crystal & system & method & remark & result \\
\hline
tetragonal LaOBr (001) deposited on hexagonal WN (10-10) & - & r2SCAN+rVV10 & this method missed its lab check & static permittivity of the film along the normal 11.1 \\
Fm-3m GdSb(100) on Cmc21 Sr2Nb2O7(010) & - & r2SCAN+rVV10 with HSE06 band edges & this method failed a lab check: a barrier's change between two metals on one substrate; 4f levels left out & electron barrier 0.19 eV; hole barrier 3.86 eV \\
cubic Lu2O3 (110) deposited on cubic RuAl (110) & - & r2SCAN+rVV10 & this method missed its lab check & static permittivity of the film along the normal 12.4 \\
cubic Na (110) deposited on orthorhombic YCrO3 (100) & - & r2SCAN+rVV10 & - & shortest distance across 2.24 Å; interface dipole -1.13 eV \\
tetragonal AlInP2 (100) [zincblende (110)]/hexagonal Li3N (10-10) heterojunction & - & r2SCAN+rVV10 with HSE06 band edges & - & valence offset (film less substrate) -0.78 eV; conduction offset (film less substrate) -0.60 eV \\
Sb(0001) on YF3(001) (β-YF3 structure) & - & r2SCAN+rVV10 & this method failed a lab check: a work of adhesion's change between two substrates & work of separation 0.32 J/m²; work of adhesion (at most twice the metal's surface energy) 0.32 J/m² \\
orthorhombic Cs2S (001) deposited on tetragonal SrTiN2 (001) & - & r2SCAN+rVV10 & - & work of separation 0.36 J/m²; shortest distance across 3.13 Å; interface dipole -0.74 eV \\
single-layer WSSe (S side down) contacted by Ir (111) & - & r2SCAN+rVV10 with HSE06 band edges & this method failed a lab check: a barrier's change between two contacts, against spectra & electron barrier 0.787 eV; hole barrier 1.143 eV \\
orthorhombic V2B3 (010) deposited on orthorhombic Ta3I7 (001) & - & r2SCAN+rVV10 & - & shortest distance across 2.65 Å; interface dipole -0.58 eV \\
orthorhombic Cu2MgSiS4 (010)/cubic Cs2ZrCl6 (111) heterojunction & - & r2SCAN+rVV10 with HSE06 band edges & - & valence offset (film less substrate) 2.31 eV; conduction offset (film less substrate) 0.49 eV \\
Mo3Ge contact to Si (111) & - & r2SCAN & - & interface energy 0.82 J/m² \\
AlxGa1−xN (x = 0.5625)/In0.125Al0.125Ga0.75N heterojunction, coherently strained to (0001)-oriented GaN & - & HSE06 with spin–orbit coupling & this method failed a lab check: barrier for holes & hole barrier from the first layer into the second -0.422 eV \\
Tl (0001) on top of CoSi2 (111) (fluorite type) & - & r2SCAN+rVV10 & - & work of separation 1.53 J/m²; work of adhesion (at most twice the metal's surface energy) 0.94 J/m²; contact angle 0 degrees; spacing 2.42 Å \\
Re contact to AlGaN2 (0001) & - & r2SCAN & - & interface energy 2.12 J/m² \\
PdGa contact to diamond (001) & - & r2SCAN & - & interface energy 4.16 J/m² \\
ZrOs on 3C-SiC(001) & - & r2SCAN with HSE06 band edges & this method failed its lab check & electron barrier 0.31 eV; hole barrier 1.91 eV \\
C2/m Al2O3(100) on Fm-3m Rh(110) & - & r2SCAN+rVV10 & an idealized interface; this method failed its lab check & inverse interface capacitance with relaxed ions 0.3 m²/F; added equivalent oxide thickness with relaxed ions 0.1 Å \\
tetragonal Cu2ZnGeSe4 (001)/cubic VFeSb (100) heterojunction & - & r2SCAN+rVV10 with HSE06 band edges & - & valence offset (film less substrate) 0.27 eV; conduction offset (film less substrate) -0.37 eV \\
crystalline VAlN2 on a-ZrO2 & - & r2SCAN & a learned potential made the glass & work function of the parted electrode 2.620 eV; unrelaxed work of separation 2.352 J/m² \\
Fm-3m RbH(100) on I4mm Pb2ZrTiO6(110) [perovskite (100)] & - & r2SCAN+rVV10 with HSE06 band edges & - & valence offset (film less substrate) 0.24 eV \\
P6/mmm NbAu2(11-20) on P-43m Cu3TaSe4(100) & - & r2SCAN+rVV10 & this method failed a lab check: work of separation & work of separation 1.07 J/m² \\
VSn2 on InGaP2(001) & - & r2SCAN with HSE06 band edges & this method failed its lab check & electron barrier 0.97 eV; hole barrier 0.77 eV \\
hexagonal Ti2InN (0001) deposited on orthorhombic CoB (001) & - & r2SCAN+rVV10 & - & work of separation 6.59 J/m²; shortest distance across 2.34 Å; contact potential -0.47 eV \\
orthorhombic GeS (100) deposited on cubic ErNiSb (110) & - & r2SCAN+rVV10 & - & work of separation 1.14 J/m²; shortest distance across 2.28 Å; interface dipole 0.02 eV \\
LaScO3/KNb0.5Sb0.5O3 on KTaO3(001) & - & a dielectric-dependent hybrid with spin–orbit coupling & this method failed a lab check: barrier for electrons & electron barrier from the first layer into the second -2.043 eV \\
V(110) on TiSi2(111) (C49 structure) & - & r2SCAN+rVV10 & - & spacing 1.64 Å \\
cubic GaSb (100) deposited on hexagonal GdInO3 (10-10) & - & r2SCAN+rVV10 & - & work of separation 1.24 J/m²; shortest distance across 1.85 Å; interface dipole 0.92 eV \\
interfacial Sb occupying the As site at the Pd(001)/GaAs(001) contact & 1.56 × 10¹⁴ atoms per square centimeter & HSE06 & a coarse k-mesh; an idealized interface; the same calculation in r2SCAN failed its lab check on Si and Ge & shift of the electron barrier (doped less clean) 0.02 eV \\
tetragonal CdSnP2 (110) deposited on tetragonal CuInSe2 (110) & - & r2SCAN+rVV10 & - & work of separation 1.38 J/m²; shortest distance across 2.22 Å; interface dipole -0.05 eV \\
I4/mmm WSi2(110) on Pm-3m SrTiO3(110) & - & r2SCAN+rVV10 & this method failed a lab check: work of separation & work of separation 1.38 J/m² \\
P21/m NbSe3(10-1) on Fm-3m Cu(110) & - & r2SCAN+rVV10 & - & work of separation 1.17 J/m²; shortest distance across 2.43 Å; contact potential 0.19 eV \\
crystalline Mo3ZrN4 on a-Al2O3, interfacial oxygen 2 nm⁻² & - & r2SCAN with HSE06 band edges & a learned potential made the glass; doubtful & hole barrier 3.77 eV \\